## low-density amorphous SiO$_{2}$, reaction Si-O + H2 → Si-H + H-O of one molecule with one Si-O bond, product of attack on a representative 1.61 Å Si–O bond, attacked Si initially coordinated by 4 O, leaving O by 2 Si at 146° to that bond
r²SCAN+rVV10 results
remark: the glass is a bond-switching model; the attacked bond doesn't fully break
Si···O separation of the attacked centre and the leaving atom: 2.10 Å
distance between the attacked Si and the attacking H of the molecule: 1.48 Å
H···H distance (attacking atom of the molecule to transferred atom): 3.11 Å
distance between the leaving-group oxygen and the transferring hydrogen: 0.97 Å

## process H$_{2}$O + Ge(GeH$_{3}$)$_{3}$(OGeH$_{3}$) → GeH$_{4}$ + Ge(OH)(GeH$_{3}$)$_{2}$(OGeH$_{3}$) in the aqueous phase, 1 molar in pure water, molecules treated as undissociated, explicit solvent omitted
ωB97M-V/SMD//B3LYP-D4 results
remark: checked against only a few measurements
free-energy change ΔG from reactants to products at 25 °C: -12.9 kJ mol⁻¹
ΔE$_{elec}$ of reaction: 7.1 kJ mol⁻¹

## aqueous [Fe(C5H7O2)2(H2O)2]⁺, octahedral, sextet, ligand bound by 4 carbonyl O; ligand, in any protonation state: acetylacetonate
ωB97M-V/SMD//B3LYP-D4 with no outer waters results
Fe partial atomic charge (IAO): 1.90 e
mean intrinsic atomic orbital charge per acetylacetonate ligand: -0.56 e
⟨q$_{IAO}$⟩ of the H₂O ligands: 0.11 e
IAO charge on the most positive H: 0.441 e
Fe spin population: 4.31

## the reaction SiHCl3* → SiCl3* + H* on Si-terminated C54-TiSi2(111) precovered with 10.3 Cl per nm², 1.36 nm² cell
harmonic transition-state theory on rev-vdW-DF2 results
remark: this method missed its lab check on clean surfaces' barriers; the layer has a lower arrangement that the search missed; the barrier may be too high, as the path starts above the reactants' lowest state; the surface itself rearranges; counts from the reactant's rearranged layer; the top may be too high, as its layer is in a higher form than the reactant's; may include a further rebuilding of the surface; a lower path, on which other bonds change too, may exist; may be too fast, as any rise to the separated fragments isn't counted
common logarithm of the reaction probability per surface collision from the gas phase at 300 °C, layer blocking not included: -17.2

## Ir(CH$_{2}$CH)(acac)/Ir(100), acac: acetylacetonate
optB88-vdW//rev-vdW-DF2 results
remark: the same calculation in rev-vdW-DF2 missed its lab check
energy of formation from Ir(s), CH$_{4}$(g), H$_{2}$O(g) and H$_{2}$(g): 5.42 eV

## amorphous mixed oxide of indium, gallium and zinc in the atomic proportions 1:4:1, O atom (of a hydroxyl; neighbours Ga at 1.97 Å (which has 5 O), In at 2.15 Å (6 O), Zn at 2.21 Å (5 O); H at 0.997 Å; 1.0 Å from the defect) at interstitial H (charge +1; as a hydroxyl; nearest metals Zn at 2.5 Å, Ga at 2.6 Å, In at 2.6 Å, Ga at 2.8 Å and Ga at 2.8 Å)
r²SCAN with a full core hole results
remark: such values missed their lab check; a learned potential made the glass; includes a lasting rearrangement of the glass
defect-induced shift of the same atom's O K-edge onset: 1.34 eV
O K-edge XAS centroid shift vs. the same atom in the defect-free structure: 0.97 eV

## LaAlO$_{3}$ in the amorphous state, one H2O molecule, static structure, most stable location in one simulation box, center-to-nearest-atom distance in undisturbed glass: 2.26 Å, shortest contact: H···O 1.44 Å
r²SCAN+rVV10 results
remark: a learned potential made the glass; for the intact gas, which may also react with the glass; a lower site may be missing
overall charge on the molecule by Bader partitioning: -0.11 e
longest intramolecular bond length: 1.040 Å
displacement of the most displaced atom of the amorphous host: 0.29 Å
E$_{strain}$ (glass): 0.91 eV

## Ru (ruthenium) [P6$_{3}$/mmc], isolated 0.68 nm thick (11$\bar{2}$0) slab, 5-atomic-layer slab, ordered H adsorption on the top side at a coverage of 5 × 10¹⁴ atoms/cm²
PBEsol on rescaled r²SCAN geometries results
remark: not checked against measurements
surface binding energy per adsorbed H atom with respect to ½ H$_{2}$ (negative if favourable, not ZPE-corrected): -0.63 eV

## O vacancy near the a-HfO$_{2}$/monolayer-WSe$_{2}$ interface, in a-HfO$_{2}$, 4.6 Å from interface 1, site bonded to 4 Hf, E$_{F}$ at the monolayer WSe$_{2}$ VBM, referenced to molecular O$_{2}$
HISS results
remark: one site in one model; not checked against measurements
defect formation energy E$_{f}$ for q = +1: 4.78 eV
defect formation energy E$_{f}$ for q = 0: 6.45 eV

## interstitial C near the interface of HfO2/SiO2 on Si(001) (model 2), 0.1 Å into the amorphous SiO2 from interface 3, the second interface of SiO2 with HfO2, bonded to 2 O + 1 Si at charge +2, bonded to 1 Hf + 1 O + 1 Si at charge -1
HISS results
remark: one site in one model; a metastable level in HSE06; includes a wider rearrangement of the stack; not converged with the cell's size; the same calculation in HSE06 missed its lab check
trap energy E$_{T}$ − E$_{V}$ for the +2/+1 transition, referenced to the Si valence band: 0.73 eV
trap energy E$_{T}$ − E$_{V}$ for the +1/0 transition, referenced to the Si valence band: 0.73 eV

## amorphous In-Zn oxide (In:Zn = 1:2), O atom (bonded to 2 In and 2 Zn; 2.90 Å from the defect) at an O vacancy holding one H (charge -1; as H on metal; the missing O was bonded to 4 Zn; nearest metals Zn at 1.6 Å, Zn at 1.6 Å, Zn at 1.8 Å, Zn at 2.1 Å and Zn at 3.3 Å)
DFT (r2SCAN) results
remark: such values missed their lab check; a learned potential made the glass; it may ionize in a larger cell; metals trap two of the electrons, and in HSE06 such forms are almost never as stable as charge +1
¹⁷O C_Q: -1.66 MHz
asymmetry parameter of the nuclear quadrupole interaction: 0.72

## the reactant complex of the gas-phase ligand exchange AlHCl2 + AlH3 → AlH2Cl + AlH2Cl, singlet
ωB97X-D3(BJ) results
aluminum–chlorine distance for the bond that the reaction cleaves: 2.08 Å
Mayer bond order of the Al–Cl bond broken in the reaction: 1.22
aluminum–hydrogen distance for the bond that the reaction cleaves: 1.75 Å
Mayer bond order of the Al–H bond broken in the reaction: 0.45
d(Al–H) for the bond formed by the reaction: 1.71 Å
Al-H Mayer bond order (bond formed by the reaction): 0.50

## surface reaction Mo((CH$_{3}$)$_{3}$CN)2Cl$_{2}$(a) → Mo((CH$_{3}$)$_{3}$CN)Cl$_{2}$(a) + (CH$_{3}$)$_{3}$CN(a) on Mo(110) with a preadsorbed Cl density of 6.8 nm⁻², lateral cell area: 1.75 nm²
harmonic transition-state theory on RPBE//rev-vdW-DF2 results
remark: may be too fast, as any rise to the separated fragments isn't counted
common logarithm of the reaction probability per surface collision from the gas phase at 300 °C, layer blocking not included: -34.0

## wurtzite-type Al$_{0.67}$Sc$_{0.33}$N(0001) capacitor with Ti-terminated TiN(111) electrodes at zero bias, 8 cation planes thick, ordered alloy with zigzag chains of the rarer cation, rock-salt TiN strained to fit the film, abrupt single-domain model, polarized from bottom to top, with one added H atom in the layer of cation plane 2 from the bottom, one per 55 Å², neutral cell
PBEsol with a finer k-mesh on r²SCAN+rVV10 geometries results
remark: not checked against measurements; the electrode is strained by up to 5.6%
uncorrected E$_{form}$ of the added H (reference H$_{2}$, 0 K): 1.49 eV

## Si (silicon) [Fd$\bar{3}$m], F interstitial at the vacancy-type Frank partial, Burgers vector 1/3⟨111⟩, line along ⟨110⟩, fault plane (111), core structure: 5/7 ring, with every atom fourfold, one defect per 15.4 Å of line
HSE06 on r²SCAN geometries results
remark: not checked against measurements
most stable charge state at the dislocation core with the Fermi level at mid-gap: 1 e
equilibrium charge state q in the bulk for E$_{F}$ = E$_{VBM}$ + E$_{g}$/2: 1 e
(+1/-1) transition level above the bulk valence band maximum for the defect at the dislocation core: 0.81 eV
bulk defect level (+1/-1) above E$_{v}$: 0.83 eV

## amorphous Ga-Zn-O with Ga:Zn = 5:1, O atom (neighbours Ga at 1.81 Å (which has 4 O), Ga at 1.90 Å (3 O), Zn at 1.96 Å (4 O); 3.1 Å from the defect) at an O vacancy (charge 0; the missing O was bonded to 3 Ga; nearest metals Ga at 1.5 Å, Ga at 1.5 Å, Ga at 2.4 Å, Ga at 2.9 Å and Ga at 3.3 Å)
r²SCAN with half a core hole results
remark: such values missed their lab check; a learned potential made the glass
defect-induced shift of the same atom's O K-edge onset: -0.49 eV
O K-edge XAS centroid shift vs. the same atom in the defect-free structure: -0.01 eV